HSE run on Cu7Al3 in C2/m, (100)-oriented surface, 19.2 Å film finished: near-Fermi-level density of states (DOS, window half-width ≈ 0.2 eV) = 0.235 states/eV per atom
v2-sregTM run on NbAsSe5 in P21/m, sheet, 2 layers (remark: doubtful) finished: near-Fermi-level density of states (DOS, window half-width ≈ 0.2 eV) = 0.348 states/eV per atom
GGA-PBEsol run on TbNi2B2C in I4/mmm, (100)-oriented surface, 3.5 Å film finished: near-Fermi-level density of states (DOS, window half-width ≈ 0.2 eV) = 1.549 states/eV per atom, near-E_F spin polarization = -66.56 %, maximum local spin moment = 5.748 μ_B
TM run on Ag8Cu in P-1 finished: near-Fermi-level density of states (DOS, window half-width ≈ 0.2 eV) = 0.260 states/eV per atom
HSE run on Pt3Ni in R-3m, (11-20)-oriented surface, 8.2 Å film finished: near-Fermi-level density of states (DOS, window half-width ≈ 0.2 eV) = 0.392 states/eV per atom, near-E_F spin polarization = -34.63 %, maximum local spin moment = 1.441 μ_B
r2SCAN+SOC run on BaAg2Sb2 in P4/nmm, (110)-oriented surface, 9.5 Å film finished: near-Fermi-level density of states (DOS, window half-width ≈ 0.2 eV) = 0.449 states/eV per atom
LDA run on CaMgIn in P4/nmm, (100)-oriented surface, 4.4 Å film finished: near-Fermi-level density of states (DOS, window half-width ≈ 0.2 eV) = 0.785 states/eV per atom
MS-PBEl run on ordered InAs0.5Sb0.5 in C2/m, (100)-oriented surface, 13.5 Å film finished: near-Fermi-level density of states (DOS, window half-width ≈ 0.2 eV) = 0.557 states/eV per atom
optPBE-vdW run on ThZn4 in I4/mmm, (100)-oriented surface, 8.4 Å film finished: near-Fermi-level density of states (DOS, window half-width ≈ 0.2 eV) = 0.815 states/eV per atom
r²SCAN run on RuCo2PtAl4, (11-20) film, about 8 Å thick ({110} on the underlying cubic axes), with Ge for the outermost Al finished: near-Fermi-level density of states (DOS, window half-width ≈ 0.2 eV) = 0.512 states/eV per atom
r²SCAN run on CoCu2Al in R3m, (11-20) surface, 6.5 Å film finished: near-Fermi-level density of states (DOS, window half-width ≈ 0.2 eV) = 0.406 states/eV per atom, near-E_F spin polarization = -29.23 %, maximum local spin moment = 1.801 μ_B
r2SCAN+SOC run on Pt4Cu3Al3 in P3m1, (11-20)-oriented surface, 4.2 Å film (remark: doubtful) finished: near-Fermi-level density of states (DOS, window half-width ≈ 0.2 eV) = 0.402 states/eV per atom
GGA-PBEsol run on AuPb3 in I-42m, (110) surface, 8.5 Å film (remark: doubtful) finished: near-Fermi-level density of states (DOS, window half-width ≈ 0.2 eV) = 0.598 states/eV per atom
HISS run on Mg4Rh3Cu in I4/mmm, (100)-oriented surface, 10.9 Å film finished: near-Fermi-level density of states (DOS, window half-width ≈ 0.2 eV) = 0.207 states/eV per atom
GGA-PBEsol run on Fe2Co3, (0001) film, about 8 Å thick ({111} on the underlying cubic axes), with Mn for the outermost Co finished: near-Fermi-level density of states (DOS, window half-width ≈ 0.2 eV) = 1.096 states/eV per atom, near-E_F spin polarization = -48.12 %, maximum local spin moment = 3.787 μ_B
r²SCAN run on BaPdAg2In4 in R-3m, (10-10) surface, 5.4 Å film finished: near-Fermi-level density of states (DOS, window half-width ≈ 0.2 eV) = 0.437 states/eV per atom
SOGGA run on SrCuSn2 in Cmcm, (001)-oriented surface, 4.5 Å film finished: near-Fermi-level density of states (DOS, window half-width ≈ 0.2 eV) = 0.789 states/eV per atom
r²SCAN run on Ti4MnRh3 in P4/mmm, (110)-oriented surface, 10.5 Å film finished: near-Fermi-level density of states (DOS, window half-width ≈ 0.2 eV) = 0.795 states/eV per atom
GGA-PBEsol run on BaY2Ag3, (110) film, about 8 Å thick (on the ordered crystal's own axes) finished: near-Fermi-level density of states (DOS, window half-width ≈ 0.2 eV) = 1.051 states/eV per atom
rev-vdW-DF2 run on Hf2Mo3Si4 in P21/c, (010)-oriented surface, 10.0 Å film finished: near-Fermi-level density of states (DOS, window half-width ≈ 0.2 eV) = 0.547 states/eV per atom
vdW-DF2 run on La2Y4Sn3O2 in I4/mmm, (101)-oriented surface, 13.7 Å film finished: near-Fermi-level density of states (DOS, window half-width ≈ 0.2 eV) = 0.695 states/eV per atom
r²SCAN run on BaSr2Au6 in P6/mmm, (10-10)-oriented surface, 14.2 Å film (remark: doubtful) finished: near-Fermi-level density of states (DOS, window half-width ≈ 0.2 eV) = 0.257 states/eV per atom
r²SCAN run on IrRh3 in Pm-3m, (111) surface, 4.4 Å film finished: near-Fermi-level density of states (DOS, window half-width ≈ 0.2 eV) = 1.529 states/eV per atom
LDA run on NbPtCu in P-6m2, (11-20) surface, 6.5 Å film finished: near-Fermi-level density of states (DOS, window half-width ≈ 0.2 eV) = 0.849 states/eV per atom
GGA-PBEsol run on CoAl3 in P63/mmc, (0001)-oriented surface, 15.0 Å film finished: near-Fermi-level density of states (DOS, window half-width ≈ 0.2 eV) = 0.507 states/eV per atom
vdW-DF3-opt2 run on MgY2S3 in I4/mmm finished: near-Fermi-level density of states (DOS, window half-width ≈ 0.2 eV) = 0.275 states/eV per atom
r²SCAN run on ordered Ta0.8Nb0.2Mo in P4/mmm, (110)-oriented surface, 9.0 Å film (remark: doubtful) finished: near-Fermi-level density of states (DOS, window half-width ≈ 0.2 eV) = 0.733 states/eV per atom
GGA-PBEsol run on Co3Ni8 in C2/m, (100)-oriented surface, 3.8 Å film finished: near-Fermi-level density of states (DOS, window half-width ≈ 0.2 eV) = 1.501 states/eV per atom, near-E_F spin polarization = -76.47 %, maximum local spin moment = 1.890 μ_B
r2SCAN+D3(BJ)-ATM run on Zr5CN4 in Immm, (010)-oriented surface, 6.9 Å film (remark: doubtful) finished: near-Fermi-level density of states (DOS, window half-width ≈ 0.2 eV) = 0.234 states/eV per atom
GGA-PBEsol run on ScAuIn in P-62m finished: near-Fermi-level density of states (DOS, window half-width ≈ 0.2 eV) = 0.319 states/eV per atom, shear modulus (VRH average) = 54.76 GPa, polycrystalline Young's modulus (Hill) = 140.2 GPa, c11 = 192.1 GPa, c12 = 73.17 GPa, c13 = 80.10 GPa
GGA-PBEsol run on Ta4MoC4 in I4/m finished: near-Fermi-level density of states (DOS, window half-width ≈ 0.2 eV) = 0.248 states/eV per atom, shear modulus (VRH average) = 200.0 GPa, polycrystalline Young's modulus (Hill) = 490.5 GPa, c11 = 598.8 GPa, c12 = 172.9 GPa, c13 = 106.2 GPa
HISS run on Mg2PdSn2 in I41/amd finished: near-Fermi-level density of states (DOS, window half-width ≈ 0.2 eV) = 0.173 states/eV per atom